When Au2Ge2BiSb (space group Pm) (-0.5% uniaxial strain along [001]) is calculated with HSEsol (remark: doubtful: it relaxed to a cell whose proportions differ from the given one's by over 8%), the calculated band gap is 0.00 eV. When NbVN2 (space group Pmm2) ((1,1) superlattice) is calculated with DFT-HSE06, the calculated band gap is 0.00 eV. When V6Mo3Mn2Cr (space group Cmmm) is calculated with HISS, the calculated band gap is 0.00 eV. We ran HISS on Cu4Mg2SiGeS8 (space group Pm) and found that its calculated band gap is 3.17 eV.